When a neutral zinc-on-vanadium antisite (Zn_V) in Hf2VZn [P4/mmm, no. 123] (32-atom cell, from the pure elements) is calculated with PBEsol (remark: doubtful: the cells may be in different spin or electronic states, so their differences needn't come from the stated change), the formation energy is -0.62 eV.

When a (100)-oriented SrMgSn surface [Pnma, no. 62] (12.1 Å film) is calculated with PBEsol, the electron work function is 4.21 eV.